Computed values

- monoclinic LaNiGa [P21/c]: GGA-PBE magnetization M 0.00 μB per atom
- orthorhombic Na4Mn4PAs3 [Pmm2]: r2SCAN+rVV10 magnetization M 0.80 μB per atom
- Na4RuIrO6 [C2], at 2 GPa: GGA-PBEsol magnetization M 0.25 μB per atom
- orthorhombic Fe5CoB6 [Amm2], +3.6% biaxial strain in the (100) plane: GGA-PBE magnetization M 0.66 μB per atom